Crystal  System  Theory  Remark  Change in work function on coating [eV]
bare Cu(111)  ordered monolayer of the sulfonic acid C4H10O3S (R-SO3H → RSO3* + ½ H2, R = butyl), 3.64 molecules per nm², 1 per cell  optB88-vdW on rev-vdW-DF2 geometries  this kind of calculation missed its lab check; such changes were mostly too negative; noisy by about 0.05 eV  0.04